DFT results

[rev-vdW-DF2] molybdenum dibromide dioxide in Cc, monoclinic (remark: has imaginary modes): volume = 23 Å³ per atom